MgZn2S2Se in Imm2, #44 / SCAN+rVV10 / volume per atom: 21.2 Å3/atom
BaCu2GeSe4 in I222, -1.5% biaxial strain in the (001) plane / r²SCAN / E_strained − E_unstrained: 2.641 meV/atom / direction-averaged in-plane stress σ_ip (positive for tension): -1.087 GPa
CaZn2O3 in Immm / PBEsol+D3 / E_f: -2.07 eV atom⁻¹
ordered In0.25Al0.75As0.5Sb0.5 in R3m, #160, at 6 GPa / DD-PBE0 / computed energy gap: 1.29 eV
ZnLaPt2Al2 in P-3m1, #164, on the lattice of MgLaPt2Al2 / GGA-PBEsol / frequency of the lowest Γ-point optical mode (negative values denote imaginary frequencies): 56.48 cm⁻¹
La2NiInC in P4/mmm, #123 / r²SCAN / volume per atom: 22.6 Å3/atom
wurtzite MgTe in P63mc, +1.5% biaxial strain in the (0001) plane, other dimensions held / r²SCAN / frequency of the lowest Γ-point optical mode (negative values denote imaginary frequencies): 43.97 cm⁻¹
Lu4Cu4O4SSe3 in P4mm, #99, on the lattice of La4Cu4O4SSe3 / DD-RSH-CAM+SOC / computed energy gap: 2.07 eV
TaIr in P4/mmm, #123, +1% uniaxial strain along [100] / LAK / density of electronic states g(E) within roughly 0.2 eV on either side of the Fermi level: 0.720 states/eV per atom / mean Fermi speed: 6.260 10⁵ m/s / E_strained − E_unstrained: 1.765 meV/atom / tension-positive uniaxial stress: 3.317 GPa
ordered Ca2SiSe3.5S0.5 in Pm, #6 / PET-OMat-S (machine-learned potential) / E_f: -1.34 eV atom⁻¹
CsCl-type CaPd in Pm-3m / GGA-PBEsol / volume per atom: 20.9 Å3/atom
MnFeNi in Imm2 / SevenNet-0 (machine-learned potential) / E_f: 0.06 eV atom⁻¹
Sr2AsBr in R-3m, #166 / mBEEF / CBM effective mass: 0.49 m₀
Ba2AuAlO4 in P4/mmm, #123 / HSE / computed energy gap: 2.98 eV
La3P2S in P-3m1, #164 / GGA-PBEsol / ρλ perpendicular to the c-axis: 23.28 10⁻¹⁶ Ω m² / ρλ product along [001]: 27.34 10⁻¹⁶ Ω m² / ν (Hill average): 0.261 / longitudinal sound velocity v_l (polycrystalline): 5.131 km/s / v_t (polycrystal): 2.916 km/s / θ_D from elastic constants: 325.7 K
BeMgZn2S4 in P-42m / GGA-PBEsol / E_f: -1.00 eV atom⁻¹